Calculated properties

At the transition-state theory on RPBE with r²SCAN+rVV10's prefactor level, a single Rh adatom at an A step (with a square microfacet) of Au(111) (remark: the same calculation in r2SCAN+rVV10 missed its lab check on barriers; the adatom is metastable, as it's lower once it enters or rearranges the surface; the prefactor is assumed, and may be tenfold off; only a scale, as the barrier is under 3 kT) shows a k_ex,down per path (T = 25 °C) of 1e+12 s⁻¹, a k_ex,down per path (T = 100 °C) of 1.2e+12 s⁻¹, a k_ex,down per path (T = 250 °C) of 1.3e+12 s⁻¹ and a k_ex,down per path (T = 400 °C) of 1.4e+12 s⁻¹.

At the DFT (r2SCAN) level, interstitial H near the interface of SiO2 on Si(111) (3.4 Å into the amorphous SiO2 from interface 1, bonded to 1 O at charge +1, bonded to 1 Si at charge -1, Fermi level at the VBM of Si, against H2 molecules) (remark: one site in one model; its rebonding leaves an atom further out short of a bond; the H stays a proton, with its electrons on the stack's own atoms; not checked against measurements) shows a formation energy of the 0 charge state of 2.11 eV.